Simulation summary

Within r2SCAN+rVV10, Rb2SnTeS2 [C2/m] is found to have a splitting of the top two valence bands of 0.30 eV. Within r2SCAN+rVV10, In2MoO4(TeO3)2 [P21/c] is found to have a splitting of the top two valence bands of 0.00 eV. gallaborane [C2/c] was studied in r2SCAN+rVV10, where its splitting of the top two valence bands equals 0.00 eV. Within r2SCAN, YCuMgSe3 [P21/m] is found to have a splitting of the top two valence bands of 0.22 eV. Within r2SCAN+rVV10, RbPrSe2 [R-3m] is found to have a splitting of the top two valence bands of 0.00 eV. SrCaNF [R3m] was studied in r2SCAN, where its splitting of the top two valence bands equals 0.00 eV. Within r2SCAN+rVV10, PbIn2Br6 [R3] is found to have a splitting of the top two valence bands of 0.83 eV. Within r2SCAN, La2Cu2O2TeSe [P4mm] is found to have a splitting of the top two valence bands of 0.00 eV. KLiTlBi [R3m] was studied in r2SCAN+rVV10, where its splitting of the top two valence bands equals 0.66 eV. Within r2SCAN+rVV10, C6H6AgNO3S [P21/c] is found to have a splitting of the top two valence bands of 0.00 eV. K2Cd2O3 [P21/c] was studied in r2SCAN, where its splitting of the top two valence bands equals 0.00 eV. Within r2SCAN+rVV10, RbMgAuSe2 [Cmme] is found to have a splitting of the top two valence bands of 0.14 eV. Within r2SCAN+rVV10, Na3YBi2Se6 [C2/m] is found to have a splitting of the top two valence bands of 0.46 eV. CaPO3 [P21/c] was studied in r2SCAN, where its splitting of the top two valence bands equals 0.35 eV. KCo5S8 [C2/m] was studied in r2SCAN, where its splitting of the top two valence bands equals 0.15 eV. Within r2SCAN, Hf2NiRuSb2 [I-42d] is found to have a splitting of the top two valence bands of 0.12 eV. titanium disulfide [I4/m] was studied in r2SCAN, where its splitting of the top two valence bands equals 0.06 eV. C12H7F4I2NO [P-1] was studied in r2SCAN+rVV10, where its splitting of the top two valence bands equals 0.00 eV. Within r2SCAN+rVV10, Na2Al2Sb3 [P21/c] is found to have a splitting of the top two valence bands of 0.00 eV. antimony arsenide [P213] was studied in r2SCAN+rVV10, where its splitting of the top two valence bands equals 0.77 eV. Within r2SCAN+rVV10, Rb3AcBi2Se6 [C2/m] is found to have a splitting of the top two valence bands of 0.00 eV. Cs3Zr2I9 [P63/mmc] was studied in r2SCAN+rVV10, where its splitting of the top two valence bands equals 0.00 eV. Within r2SCAN, Sc2(SeO4)3 [P21/c] is found to have a splitting of the top two valence bands of 0.00 eV. Within r2SCAN+rVV10, C15H13FO2 [P-1] is found to have a splitting of the top two valence bands of 0.07 eV. cesium dihydrogen phosphate [P21/c] was studied in r2SCAN, where its splitting of the top two valence bands equals 0.00 eV. C10H7F3N2O2 [P21] was studied in r2SCAN+rVV10, where its splitting of the top two valence bands equals 0.19 eV. Within r2SCAN, SrMgPH [R-3m] is found to have a splitting of the top two valence bands of 0.02 eV. Ba3AlAs3 [Cmce] was studied in r2SCAN+rVV10, where its splitting of the top two valence bands equals 0.00 eV. Within r2SCAN, Zn2As2O7 [C2/c] is found to have a splitting of the top two valence bands of 0.00 eV. Within r2SCAN+rVV10, K2SnGeCl6 [R3] is found to have a splitting of the top two valence bands of 2.04 eV. Within r2SCAN, potassium aurate [Cmcm] is found to have a splitting of the top two valence bands of 0.01 eV. Within r2SCAN+rVV10, Ca3Se2S [Immm] is found to have a splitting of the top two valence bands of 0.00 eV.